According to r²SCAN, substitutional Ca on the C site (CaC) in 4H-SiC (4H structure, Ca displaced from the hexagonal carbon site on relaxation, defect charge +2) (remark: rough, as its electronic state depends on the k-points) has a Ca–Si distance for the 2 nearest Si atoms among the neighbors of Ca and of its initial site of 2.41 angstrom, a Ca–Si stretching force constant for the 2 nearest Si atoms among the neighbors of Ca and of its initial site of 11.3 eV/Å², a Ca–C distance for the 2 nearest C atoms among the neighbors of Ca and of its initial site of 2.49 angstrom, a Ca–C stretching force constant for the 2 nearest C atoms among the neighbors of Ca and of its initial site of 2.7 eV/Å², a Ca–C distance (3rd to 4th nearest C among the neighbors of Ca and of its initial site) of 2.56 angstrom and a radial force constant for the 3rd to 4th shortest Ca–C contacts (counting C atoms neighbouring Ca or its unrelaxed site) of 1.9 eV/Å².